- HgHfS$_2$ (#156): DFT-PBEsol (remark: without LO-TO splitting) ω$_{max}$(Γ) 327 cm^-1
- molybdenum triboride (#166), (0001) plane strained biaxially by +0.8%: HSE12s (remark: without LO-TO splitting) ω$_{max}$(Γ) 963 cm^-1
- Mg$_2$SO (#65), strained +5.4% in shear between [010] and [100]: DFT-PBEsol (remark: without LO-TO splitting) ω$_{max}$(Γ) 534 cm^-1
- Mo$_5$Nb$_3$ (#69): PET-MAD-S 1.6 (machine-learned potential) (remark: without LO-TO splitting) ω$_{max}$(Γ) 228 cm^-1
- Ga$_3$InAs$_2$Sb$_2$ (#38), under 4 GPa pressure: DFT-PBEsol (remark: without LO-TO splitting) ω$_{max}$(Γ) 252 cm^-1
- TlAuBr$_4$ (#12), (010) plane strained biaxially by -1.5%: r2SCAN+rVV10 (remark: without LO-TO splitting) ω$_{max}$(Γ) 243 cm^-1
- In$_3$AlS$_4$ (#221): PET-OMat-S (machine-learned potential) (remark: without LO-TO splitting) ω$_{max}$(Γ) 194 cm^-1
- Ga$_5$P$_4$As (#119): PET-OMAD-S+D3(BJ) (machine-learned potential) (remark: without LO-TO splitting) ω$_{max}$(Γ) 381 cm^-1
- PtMo$_5$ (#65): DFT-HSE06 (remark: without LO-TO splitting) ω$_{max}$(Γ) 241 cm^-1
- SnAuSb$_2$ (#65): DFT (LDA) (remark: without LO-TO splitting) ω$_{max}$(Γ) 145 cm^-1
- Ge$_5$Si$_2$C (#156), uniaxially strained by -0.75% along [11-20]: DFT-PBEsol (remark: without LO-TO splitting) ω$_{max}$(Γ) 729 cm^-1
- IrPdO4 (Cmmm), +2.25% biaxial strain in the (001) plane, other dimensions held: DFT-HSE06 (remark: without LO-TO splitting) ω$_{max}$(Γ) 685 cm^-1
- AlK$_2$O$_2$F (#164): PET-OMat-S (machine-learned potential) (remark: without LO-TO splitting) ω$_{max}$(Γ) 634 cm^-1
- MgScTi (P3m1), on the lattice of MgScZr: DFT-PBEsol (remark: without LO-TO splitting) ω$_{max}$(Γ) 227 cm^-1
- AlGa$_2$NP$_2$ (#156): DFT-PBEsol (remark: without LO-TO splitting) ω$_{max}$(Γ) 673 cm^-1
- GaInPSb (#156), strained +6.75% in shear between [0001] and [1-100]: MACE-MPA-0 (machine-learned potential) (remark: without LO-TO splitting) ω$_{max}$(Γ) 315 cm^-1
- AgNi$_3$N (#221), (001) plane strained biaxially by +1.5%: PET-OMat-S (machine-learned potential) (remark: without LO-TO splitting) ω$_{max}$(Γ) 537 cm^-1
- Sc2InAlN4 (C2/m), -0.8% uniaxial strain along [100]: DFT-PBEsol (remark: without LO-TO splitting) ω$_{max}$(Γ) 652 cm^-1
- AlIn$_3$PSb$_3$ (#38), at the lattice parameters of In$_3$AlAsSb$_3$: DFT-r2SCAN (remark: without LO-TO splitting) ω$_{max}$(Γ) 315 cm^-1
- CdZn4Se4Te (Imm2), at 1 GPa: DFT-r2SCAN (remark: without LO-TO splitting) ω$_{max}$(Γ) 232 cm^-1
- NbTa$_3$As$_4$ (#5): DFT-r2SCAN (remark: without LO-TO splitting) ω$_{max}$(Γ) 288 cm^-1
- Li$_2$KCsO$_2$ (#8): DFT-PBEsol (remark: without LO-TO splitting) ω$_{max}$(Γ) 664 cm^-1
- Mo$_4$S$_3$SeTe$_4$ (#156), (0001) plane strained biaxially by -0.8%: rVV10 (remark: without LO-TO splitting) ω$_{max}$(Γ) 409 cm^-1
- MoCaPb$_2$O$_6$ (#12), at the lattice parameters of Ba$_2$CaMoO$_6$: HISS (remark: without LO-TO splitting) ω$_{max}$(Γ) 799 cm^-1
- Ga$_2$In$_3$P$_3$Sb$_2$ (#160), uniaxially strained by +1% along [1-100]: DFT-PBEsol (remark: without LO-TO splitting) ω$_{max}$(Γ) 344 cm^-1
- NaClF$_2$ (#194): DFT-r2SCAN (remark: without LO-TO splitting) ω$_{max}$(Γ) 604 cm^-1
- Al$_2$AuAgO$_4$ (#187): DFT-r2SCAN (remark: without LO-TO splitting) ω$_{max}$(Γ) 801 cm^-1
- BaSrAuP (F-43m): DFT (LDA) (remark: without LO-TO splitting) ω$_{max}$(Γ) 163 cm^-1
- L12 AgPt$_3$, uniaxially strained by +0.8% along [001]: EAM (force field) (remark: without LO-TO splitting) ω$_{max}$(Γ) 188 cm^-1
- KTlRb$_2$H$_4$ (#65), at the lattice parameters of CsRb$_2$KH$_4$: DFT-PBEsol (remark: without LO-TO splitting) ω$_{max}$(Γ) 708 cm^-1
- Bi$_2$EuLi$_3$S$_6$ (#12): DFT-r2SCAN (remark: without LO-TO splitting) ω$_{max}$(Γ) 273 cm^-1
- InSrCsBr$_6$ (#149): PET-MAD-S 1.6 (machine-learned potential) (remark: without LO-TO splitting) ω$_{max}$(Γ) 181 cm^-1